Computed values

Crystal, Symmetry, System, Functional, Remark, Result
AuCu4, No. 71, "neutral antisite gold on the copper sublattice (next to 1 Au and 11 Cu), supercell of 35 atoms", optB88-vdW, -, density of states within about 0.4 eV of the Fermi energy 0.289 states/eV per atom
TiAgCu4, No. 216, "lithium on the copper site, 1/16 substitution", r²SCAN+SOC, -, density of states within about 0.4 eV of the Fermi energy 0.558 states/eV per atom
In2GaP2As, No. 164, "neutral antisite indium on the phosphorus sublattice, supercell of 24 atoms", optB88-vdW, -, density of states within about 0.4 eV of the Fermi energy 0.384 states/eV per atom
TaMoW2Se8, No. 25, -, r²SCAN+rVV10, -, density of states within about 0.4 eV of the Fermi energy 0.256 states/eV per atom
Pd3S8, No. 148, "selenium on the sulfur site (4-fold site), 1/24 substitution", r2SCAN, -, density of states within about 0.4 eV of the Fermi energy 0.471 states/eV per atom
RhPt2Cu5, No. 139, -, PBEsol, -, density of states within about 0.4 eV of the Fermi energy 0.843 states/eV per atom
NbRuIr2, No. 123, "silver on the iridium site, 1/16 substitution", r2SCAN, -, density of states within about 0.4 eV of the Fermi energy 0.649 states/eV per atom
VCu5Al2, No. 47, "neutral aluminum monovacancy (site 2 of 2), supercell of 32 atoms", HSE03, -, density of states within about 0.4 eV of the Fermi energy 0.243 states/eV per atom; total spin magnetic moment of the cell 0.001 Bohr magnetons; maximum local spin moment 2.372 Bohr magnetons
Ti8N4O, No. 115, "carbon on the nitrogen site (site 2 of 3), 1/8 substitution", HSE12s, -, density of states within about 0.4 eV of the Fermi energy 0.433 states/eV per atom
kagome potassium vanadium antimonide, -, "silicon on the antimony site (3-fold site), 1/15 substitution", HISS, -, density of states within about 0.4 eV of the Fermi energy 0.375 states/eV per atom
BaRh2SnAs, No. 107, -, optB88-vdW, -, density of states within about 0.4 eV of the Fermi energy 0.498 states/eV per atom
HfZr6In, No. 187, "neutral zirconium monovacancy (site 2 of 2), supercell of 24 atoms", r2SCAN, -, density of states within about 0.4 eV of the Fermi energy 1.014 states/eV per atom
ZrMo2B4, No. 12, -, rev-vdW-DF2, -, density of states within about 0.4 eV of the Fermi energy 0.370 states/eV per atom
T′-La2CuO4, I4/mmm, "Ca substituting for Cu, 1 in 5", PBEsol, "doubtful: a missing or small moment may come from starting with too little spin, or none", density of states within about 0.4 eV of the Fermi energy 0.085 states/eV per atom
Zr2ZnGa3, No. 166, -, HSE06, -, density of states within about 0.4 eV of the Fermi energy 0.383 states/eV per atom
Ti3Ga5, No. 47, "neutral antisite gallium on the titanium sublattice (next to 10 Ga and 2 Ti), supercell of 32 atoms", r2SCAN, -, density of states within about 0.4 eV of the Fermi energy 0.458 states/eV per atom
Mo5Si3, C2/c, "Mg substituting for Mo (15-fold site), 1 in 20", SOGGA, -, density of states within about 0.4 eV of the Fermi energy 0.608 states/eV per atom
CaYZn4, No. 71, "neutral yttrium monovacancy, supercell of 24 atoms", PBEsol, -, density of states within about 0.4 eV of the Fermi energy 0.646 states/eV per atom
ZrW2Te6, No. 162, -, rev-vdW-DF2, -, density of states within about 0.4 eV of the Fermi energy 0.564 states/eV per atom
MnRhNiGa, No. 216, "neutral antisite gallium on the nickel sublattice, supercell of 32 atoms", r2SCAN, -, density of states within about 0.4 eV of the Fermi energy 0.368 states/eV per atom; degree of spin polarisation around EF -0.36 %; total spin magnetic moment of the cell 38.71 Bohr magnetons; maximum local spin moment 3.841 Bohr magnetons
Ni3Pd5Se8, C2/m, -, vdW-DF-cx, -, density of states within about 0.4 eV of the Fermi energy 0.633 states/eV per atom
ZrNbW2N4, No. 187, "neutral nitrogen monovacancy (next to 3 W and 3 Zr), supercell of 32 atoms", HSE06, -, density of states within about 0.4 eV of the Fermi energy 0.251 states/eV per atom
SnSTe, No. 74, -, PBEsol, -, density of states within about 0.4 eV of the Fermi energy 0.269 states/eV per atom
Sc2AgAl2, No. 127, "neutral antisite silver on the scandium sublattice, supercell of 30 atoms", r2SCAN, -, density of states within about 0.4 eV of the Fermi energy 0.630 states/eV per atom
TaMoSiC3, No. 156, -, LDA, -, density of states within about 0.4 eV of the Fermi energy 0.499 states/eV per atom
NbWSe4, Cm, -, rev-vdW-DF2, -, density of states within about 0.4 eV of the Fermi energy 0.429 states/eV per atom
TaWS4, No. 59, "neutral sulfur monovacancy (next to 2 Ta and 1 W), supercell of 24 atoms", r²SCAN+SOC, -, density of states within about 0.4 eV of the Fermi energy 0.319 states/eV per atom
Pd3Al, No. 127, "neutral antisite aluminum on the palladium sublattice (12-fold site), supercell of 32 atoms", HSEsol, -, density of states within about 0.4 eV of the Fermi energy 0.261 states/eV per atom
Rh2Al3, No. 164, -, HSE06, -, density of states within about 0.4 eV of the Fermi energy 0.419 states/eV per atom
Mg4Pd2Sn5, No. 10, "neutral tin monovacancy (site 2 of 3), supercell of 33 atoms", r2SCAN, -, density of states within about 0.4 eV of the Fermi energy 0.337 states/eV per atom
Ge4SiC, I-4m2, "neutral Si-on-Ge antisite (next to 2 Ge and 2 Si), 30-atom cell", r2SCAN, -, density of states within about 0.4 eV of the Fermi energy 0.062 states/eV per atom
Cu4BiP10, No. 160, "neutral phosphorus monovacancy (site 2 of 4), supercell of 30 atoms", HSE06, -, density of states within about 0.4 eV of the Fermi energy 0.181 states/eV per atom